First-principles data

Calculations on tetragonal La9In4C (space group I4/m, #87) with r²SCAN yield a volume of 32.5 Å³/atom.